First-principles data

Crystal  Symmetry  System  Theory  Remark  Result
Cu4TiSe4  I-42m  electrons  r2SCAN+SOC  The undoped crystal's own electrons and holes change the coefficient by 10 μV/K or more up to 10¹⁸ per cm³ at 900 K, and the second set's often at heavier doping and lower temperature too. Those values hang on the gap, and on giving electrons and holes the same relaxation time. r2SCAN usually makes a gap too narrow. HSE06 gives these bands a gap of 2.05 eV  Seebeck coefficient at 900 K (doping 1e+18 per cm³) -740 μV/K; Seebeck coefficient at 900 K (doping 1e+19 per cm³) -588 μV/K; Seebeck coefficient at 900 K (doping 1e+20 per cm³) -392 μV/K; Seebeck coefficient at 900 K (doping 1e+21 per cm³) -207 μV/K
orthorhombic Pd₇Se₄  No. 18  -  r2SCAN  -  mean phonon frequency (Pd) 125 cm-1; mean phonon frequency (Se) 167 cm-1
tetragonal Mg₄MnSe₅  No. 82  -  r2SCAN+rVV10 and HSE06  -  elastic constant (C16) 7.3 GPa
monoclinic CaLaCrTiO₆  No. 7  -  r2SCAN+U  -  net magnetic moment 0.00 μB/atom